First-principles data

| Crystal | Symmetry | Case | Functional | Remark | Result |
|---|---|---|---|---|---|
| Mg-Sc-Ir-Cu compound MgSc$_4$Ir$_2$Cu | R$\bar{3}$m | neutral Cu$_{Ir}$ center, 32-site supercell, all Δμ = 0 relative to the elemental phases | optB88-vdW | doubtful: it includes the strain energy of another functional's geometry | formation enthalpy 1.76 eV |
| SrMnF$_6$ (strontium manganese fluoride) | R$\bar{3}$m | - | SOGGA | - | maximum local spin moment 2.688 μB |
| Cs$_2$LiCrI$_6$ (cesium lithium chromium iodide) | P$\bar{3}$m1 | neutral I$_{i}$ center, 30 atoms per supercell | hybrid DFT (HSE06) | - | calculated largest energy gap near the Fermi level 1.512 eV; calculated energy separation between the highest filled and lowest empty states 1.056 eV; net spin magnetic moment per cell 10 μB; maximum local spin moment 3.306 μB |
| Mg-La-Cu compound MgLaCu | P$\bar{6}$2m | (10$\bar{1}$0)-oriented surface, 19.8 Å thick | DFT-PBEsol | - | surface energy 1.12 J m⁻² |
| Ti$_3$VCN$_3$ (11$\bar{2}$0) surface | R3m | 7.4 Å thick | hybrid DFT (HSE06) | - | DOS within ~0.2 eV of E$_F$ 0.304 states/eV per atom |
| NaAg$_2$SbBr$_6$ | R3 | neutral Na$_{Ag}$ center (site 2 of 2), 30-site supercell, all Δμ = 0 relative to the elemental phases | DFT-PBEsol | - | formation enthalpy -2.54 eV |
| RuOsTe$_4$ (ruthenium osmium telluride) | P2/m | (110)-oriented surface, 12.8 Å thick | DFT (LDA) | - | calculated band gap 0.35 eV |
| Ta-Nb-Fe-Ga compound Ta$_2$NbFe$_8$Ga | P3m1 | neutral V$_{Fe}$ center (site 3 of 4), 36-site supercell, all Δμ = 0 relative to the elemental phases | PET-OMat-S (machine-learned potential) | - | formation enthalpy 1.81 eV |
| Sc4InGeC2 | P-6m2 | (11-20) surface, 6.6 Å film | DFT (r2SCAN) | - | DOS within ~0.2 eV of E$_F$ 0.343 states/eV per atom |
| K3AgF4 | P63/mmc | - | DFT (r2SCAN) | doubtful | direction-averaged hole mass m$_h$ (harmonic mean) 2.366 m₀ |
| B2 MnPd | Pm-3m | Cd substituting for Mn, 1 in 16 | DFT-PBEsol | - | lattice constant a 3.063 Å; average of the 8 shortest interatomic distances from the doping site 2.699 Å; lattice volume change on a per-atom basis 1.263 % |
| TaIrSi (tantalum iridium silicide) | Pnma | (001)-oriented surface, 7.3 Å thick | DFT (r2SCAN) | - | E$_{vac}$ − E$_F$ 4.66 eV |
| Hg2GeSiP4 | I-4 | - | DFT (LDA) | - | compression modulus 89 GPa |
| Pd-Ag-Bi compound Pd$_6$AgBi | P4/mmm | neutral Bi$_{i}$ center, 32-site supercell, all Δμ = 0 relative to the elemental phases | DFT (r2SCAN) | doubtful | formation enthalpy 3.31 eV |
| Sc-Ni-Ga compound Sc$_3$Ni$_2$Ga | P4/mmm | (110)-oriented surface, 4.5 Å thick | DFT (r2SCAN) | doubtful | DOS within ~0.2 eV of E$_F$ 0.846 states/eV per atom |
| Mn$_2$FeGaC (manganese iron gallium carbide) | P2/m | N$_{C}$ center, 1 out of 6 | PBEsol+DMFT | - | maximum PM-phase persistent d-shell moment 2.713 μB; maximum instantaneous local moment of a d shell 3.107 μB |
| SnGe$_6$Si$_9$ | Pm | neutral Li$_{i}$ center, 32 atoms per supercell | GFN1-xTB (tight binding) | - | calculated energy separation between the highest filled and lowest empty states 0.000 eV |
| ZnIn4P4S | R3m | (11-20) surface, 8.2 Å film | PBEsol+U | doubtful: it includes the strain energy of another functional's geometry | surface energy 0.61 J m⁻² |
| Sr2CrNbO6 | Fm-3m | - | hybrid DFT (HSE06) | not the ground state | volume per atom 12.2 Å3/atom |
| Pd-Cu compound Pd$_8$Cu | I4/mmm | - | EAM (force field) | - | compression modulus 189 GPa |
| LaRhPdSbAs | P4/nmm | - | DFT (r2SCAN) | - | volume per atom 20.7 Å3/atom |
| W-Ru-Pt compound W$_2$RuPt | I4/mmm | (100)-oriented surface, 5.8 Å thick | r2SCAN+SOC | - | DOS within ~0.2 eV of E$_F$ 0.940 states/eV per atom |
| Cd$_2$Zn$_3$Se$_5$ (cadmium zinc selenide) | R3m | neutral V$_{Se}$ center (site 4 of 5), 40 atoms per supercell | DFT-PBEsol | - | calculated largest energy gap near the Fermi level 1.020 eV; calculated energy separation between the highest filled and lowest empty states 1.020 eV |
| Hf-Au compound Hf$_2$Au$_3$ | P4/nmm | - | PET-OMat-S (machine-learned potential) | - | G$_H$ 57.27 GPa; isotropic Young's modulus in the Voigt–Reuss–Hill (VRH) scheme 152.1 GPa; elastic tensor component C$_{11}$ 184.4 GPa; elastic tensor component C$_{12}$ 141.5 GPa; elastic tensor component C$_{13}$ 108.6 GPa; elastic tensor component C$_{33}$ 237.9 GPa |